DFT results

crystal	system	functional	remark	ΔE_seg for the lowest-energy segregation site, bulk RuAl substitutional reference (negative = attractive) [eV]
Ta substituting for Al at the Σ5 (310)[001] symmetric tilt grain boundary in CsCl-type RuAl	one solute atom per 0.84 nm²	PBEsol	not checked against measurements	0.29